DFT results

## ordered Zr₀.₅Ti₀.₅SiO₄ (I-4m2)
vdW-DF-cx results
energy of mixing from ZrSiO4 and TiSiO4 in the I41/amd structure: 22.07 meV/atom